Computed values

Formula & Space group & System & Method & Remark & Result \\
\hline
Σ11 (77-1)/(-5-57)[1-10] asymmetric tilt grain boundary in fcc Al & - & - & r²SCAN & this method missed its lab check & grain-boundary energy γ$_{GB}$ 0.544 J/m^2; excess volume per area, ΔV/A 0.34 angstrom \\
bare W(100) & - & one impact of a neutral 15 eV He atom, incident along the normal, on a line that passes 0.53 Å from W at the top and 1.73 Å from W 1.5 Å below the top, slab at 0 K & r2SCAN molecular dynamics & not checked against measurements; one trajectory, not a mean & He reflection angle (from the surface normal) 56 deg; θ$_{scat}$ of reflected He (measured from the incident direction) 124 deg \\
one extra Ba atom in 7% F fluorosilicate glass (SiOF) & - & charge +2, Fermi level at mid-gap, mean over cells' lowest sites & r²SCAN & not checked against measurements; the glass is a bond-switching model & solution energy referenced to bulk Ba -2.84 eV; formation energy with μ_Ba set to the energy of an isolated Ba atom -4.86 eV \\
Cu substituting for Al at the Σ5 (310)[001] symmetric tilt grain boundary in CsCl-type NiAl & - & 3.86 solute atoms per nm² & r²SCAN & - & shortest Cu-Al contact 2.36 angstrom; shortest Cu-Ni contact 2.44 angstrom; minimum Cu-Cu distance 2.86 angstrom; Bader charge of the Cu solute -0.44 e; additional expansion perpendicular to the boundary plane vs. the clean boundary -0.10 angstrom \\
α-quartz SiO2 & P3221 & interstitial B, charge +3, atom: B with 4 O at 1.50 to 1.51 Å, part of the defect & r2SCAN ΔSCF & such values missed their lab check, which had only other elements & B 1s BE shift referenced to the boron-on-silicon defect with charge -1 7.10 eV; initial-state component of the B 1s XPS chemical shift, referenced to boron substituting for silicon in the -1 charge state 7.48 eV; B 1s XPS shift due to final-state effects (referenced to boron substituting for silicon in the -1 charge state) -0.38 eV \\
unsupported 8-cation-layer ZrO$_{2}$ (110) slab cleaved from the monoclinic P21/c phase & - & with 2 H2O taken up on each face per 39 Å² cell & r2SCAN on r2SCAN+rVV10 geometries & the same calculation in r2SCAN+rVV10 missed its lab check & surface formation energy (mean of both faces, relative to the crystal and free H2O at 0 K) 0.17 J/m^2; reaction energy per H$_{2}$O taken up by the bare film (negative if exothermic) -1.587 eV \\
3-hexyne adsorbed on Ru(0001), with a full layer of H in fcc hollows & - & coverage 0.99 per nm², intact & r2SCAN+rVV10 & not checked against measurements; at best metastable, as a reacted form is lower in r2SCAN+rVV10; a bond of the surface opens & E$_{ad}$ (negative values indicate attraction to the surface) -1.42 eV \\
amorphous Si$_{3}$N$_{4}$ with 4.3×10¹⁴ cm⁻² NH$_{2}$ and 4.3×10¹⁴ cm⁻² NH & - & reaction [C4H11O3Si]* + Ru(tmm)(CO)3 → [C4H11O3Si]Ru(tmm)(CO)2* + CO (Ru(tmm)(CO)3 = tricarbonyl(trimethylenemethane)ruthenium) at a full inhibitor layer of butyltrihydroxysilane (bound by Si(nBu)(OH)3 + NH2* → SiC4H11O3* + NH3; 3.4 per nm²), 1.16 nm² cell & rev-vdW-DF2//r2SCAN+rVV10 & not checked against measurements; its edge-sharing tetrahedra may be unusually reactive; one patch of a glass that a learned potential made; the slab has a lower form & energy of the transition state with respect to the separated reactants 1.69 eV; activation barrier relative to the adsorbed state 2.15 eV; energy of the adsorbed products relative to the separated reactants 1.44 eV; ΔE$_{rxn}$ (separated reactants → separated products) 1.52 eV \\
interstitial O in amorphous Ga-Zn oxide (Ga:Zn = 1:2) & - & at a site where it rests at charge 0 as a peroxide ion, with O bonded to Zn at 1.92 Å, Zn at 2.08 Å, and O bonded to Ga at 1.88 Å, Zn at 2.03 Å, Fermi level at the conduction band minimum, against ½O2 & r²SCAN & a learned potential made the glass; not checked against measurements, and a related check on crystals missed; a single hole may be bound too weakly; one site in one model & formation energy at charge -1 -0.42 eV \\
amorphous oxide of In and Ga in the atomic ratio 1:2 & - & In atom (with a share of the trapped electrons; neighbours O at 2.10, 2.17, 2.18, 2.23 and 2.38 Å; nearest metal Ga at 3.06 Å; 2.55 Å from the defect) at interstitial H (charge -1; as a hydroxyl; nearest metals Ga at 2.5 Å, In at 2.6 Å, Ga at 2.7 Å, In at 2.7 Å and In at 3.5 Å) & LAK ΔSCF on r2SCAN geometries & not checked against measurements; a learned potential made the glass; metals trap two of the electrons, and in HSE06 such forms are almost never as stable as charge +1; includes a lasting rearrangement of the glass; without the cell's charged background, about 0.2 eV higher per unit of positive charge & ΔE$_{B}$(In 3d) with respect to the pristine-film In average -0.41 eV \\
amorphous mixed oxide of indium, gallium and zinc in the atomic proportions 1:1:2 & - & O atom (neighbours Ga at 1.80 Å (which has 4 O), Ga at 1.86 Å (4 O), Zn at 1.96 Å (4 O); 3.42 Å from the defect) at interstitial H (charge -1; as H on metal; nearest metals Zn at 1.7 Å, Zn at 1.8 Å, Ga at 2.2 Å, Zn at 2.9 Å and Zn at 3.1 Å) & r²SCAN & not checked against measurements; a learned potential made the glass; usually not the lowest form at this charge; includes a lasting rearrangement of the glass; without the cell's charged background, about 0.2 eV higher per unit of positive charge; with the core hole its sign may differ & initial-state O 1s core-level shift (CLS) from the mean O binding energy in the defect-free film 0.07 eV; ΔE$_{B}$(O 1s, initial state) with respect to the same site in the defect-free cell -0.48 eV \\
BCl$_{3}$ on fluorinated wurtzite ZnO(10-10), surface F density 11.9 × 10¹⁴ cm⁻² & - & coverage 0.75 per nm², intact & r2SCAN+rVV10 & the surface is metastable, as it has a lower form; at best metastable, as a reacted form is lower in r2SCAN+rVV10; a bond of the surface opens & substrate deformation energy E$_{def}$,sub 2.23 eV; deformation energy of the adsorbate 1.67 eV; interaction term of the adsorption energy, with adsorbate and surface in their deformed geometries -5.02 eV; dispersion component of the adsorption energy from the nonlocal correlation functional -0.34 eV; ΔE$_{ZPE}$ on adsorption 0.04 eV; highest adsorbate harmonic frequency 1007 cm-1 \\
amorphous Ta2O5 with 4.7 OH per nm² & - & reaction O-H* + Ru(EtCp)2 → O-Ru(EtCp)* + EtCpH (Ru(EtCp)2 = bis(ethylcyclopentadienyl)ruthenium) at a full inhibitor layer of butylphosphonic acid (bound by BuPO3H2 + OH* → PC4H10O3* + H2O; 4.7 per nm²), less one molecule per cell,, 1.27 nm² cell & optB88-vdW//r2SCAN+rVV10 & not checked against measurements; one patch of a glass that a learned potential made; the reference layer relaxed to a lower form; the separated products may be too high; the slab has a lower form & ΔE$_{rxn}$ (separated reactants → separated products) 1.60 eV \\
dissociative ionization of gaseous ClO$_{3}$ into ClO$_{2}$ + O⁺ + 2 e⁻ by electron impact & - & - & r2SCAN-D4//ωB97X-D3(BJ) & not checked against measurements & thermodynamic energy threshold E$_{thr}$ at 0 K 15.54 eV \\
an isolated pair of neutral K and Rh atoms & - & lowest electronic state found, relative to the separate atoms & scalar-relativistic MP2 & not checked against measurements & interatomic potential at 1.8 Å -0.109 eV; interatomic potential at 2 Å -1.363 eV \\
gaseous GeCl2(OH2)⁺ & - & doublet, cation of: aquadichlorogermanium & ωB97X-D3(BJ) & - & zero-point vibrational energy 0.730 eV; highest ν$_{harm}$ 3832 cm-1 \\
clean strained Ge(001)-(2×1), ε$_{∥}$ = −1.5% & - & reaction BH3(g) → BH2* + H* (dissociative adsorption) at the two atoms of one dimer (bare Ge and bare Ge), 2.48 nm² cell & RPBE//r2SCAN+rVV10 & r2SCAN+rVV10 missed its lab check on barriers & E$_{a}$ from the adsorbed state 0.20 eV; E$_{TS}$ − E(separated reactants) -0.65 eV \\
Hf$_{0.5}$Zr$_{0.5}$O$_{2}$:Er (Pca2₁, 18.8% cation-site substitution, 4.69% of O sites vacant for charge balance) & - & stress-free, one quasi-random Hf13Zr13Er6O61 cell & GGA-PBEsol & not checked against measurements; a more distorted form of the stress-free polar phase is lower & bulk modulus (Voigt–Reuss–Hill average) 199 GPa; Hill shear modulus, G$_{H}$ 85 GPa \\
orthorhombic Hf0.5Zr0.5O2(100) on amorphous Al2O3 & - & Zr atom (bonded to 7 O at 2.06 to 2.34 Å; 4.1 Å into the orthorhombic Hf0.5Zr0.5O2 from the interface) in a stack & PBEsol ΔSCF on HSE06 geometries & atoms' shifts narrowly missed their lab check; one small model of the interface; the alloy is an ordered stand-in & ΔE$_{B}$(Zr 3d) relative to the average in the orthorhombic Hf$_{0.5}$Zr$_{0.5}$O$_{2}$ interior 0.16 eV; initial-state part of the Zr 3d shift (relative to the mean line inside the orthorhombic Hf0.5Zr0.5O2) 0.16 eV; final-state (screening) part of the Zr 3d shift (relative to the mean line inside the orthorhombic Hf0.5Zr0.5O2) 0.00 eV \\
AlN(0001) with its top Al layer fully capped by NH$_{2}$ and NH$_{3}$ in a 3:1 ratio & - & C atom (in C4HF5; bonded to F and 2 C, and to N of the surface) of reacted hexafluorobutadiene (split into C4HF5 (with H from the slab, on N) and F (with no bond to the surface)), coverage 1.00 per nm² & r2SCAN ΔSCF on r2SCAN+rVV10 geometries & its lab check passed, but had no case like this; the slab has an unscreened polarization field; the slab's own field lowers the top's lines by roughly 0.55 eV against the substrate's; other products may be lower & C 1s core-electron binding energy (CEBE) from the adsorbate-free substrate's vacuum level on a scale anchored to one measured line 292.26 eV \\
melt-quenched amorphous InGaZnO$_{4}$ (quench rate 270 K/ps) & - & O atom (bonded to 1 In and 3 Zn; 3.98 Å from the defect) at an O vacancy holding one H (charge -1; as H on metal; the missing O was bonded to 2 In, 1 Ga and 1 Zn; nearest metals In at 1.9 Å, Ga at 1.9 Å, Zn at 2.0 Å, In at 2.7 Å and Ga at 3.6 Å) & HSE06 on r2SCAN geometries & such values missed their lab check; a learned potential made the glass; it may ionize in a larger cell; metals trap two of the electrons, and in HSE06 such forms are almost never as stable as charge +1 & ¹⁷O quadrupole coupling C_Q (eQV_zz/h) -2.83 MHz \\
loss of one F atom from adsorbed AlCl₃F to the surface, forming AlCl₃* and F*, on Al-terminated Al₃Ta(110) & - & - & rev-vdW-DF2 & this method missed its lab check & activation energy (E$_{a}$) relative to the adsorbed reactant state 0.34 eV \\
gas-phase reaction Ru(EtCp)(dmpd) + H2O → Ru(dmpd)(OH) + EtCpH & - & dmpd: 2,4-dimethylpentadienyl & transition-state theory on PBE0-D3(BJ) & not checked against measurements; the saddle lies below the separated products; the barrier from the reactants' complex may be much higher & log10(k′/s⁻¹), with k′ the pseudo-first-order rate constant at 100 Pa co-reactant and 200 °C -16.1; log10(k′/s⁻¹), with k′ the pseudo-first-order rate constant at 100 Pa co-reactant and 300 °C -12.9; log10(k′/s⁻¹), with k′ the pseudo-first-order rate constant at 100 Pa co-reactant and 400 °C -10.7 \\
SiHCl$_{3}$ adsorption on NH$_{2}$- and H-covered Si(100)-2×1, one NH$_{2}$ and one H per dimer, all NH$_{2}$ on the same side of the row & - & coverage 0.85 per nm², intact & r2SCAN+rVV10 & not checked against measurements; distant slab atoms move, so it may depend on the cell's size & E$_{ad}$ (negative values indicate attraction to the surface) -0.46 eV \\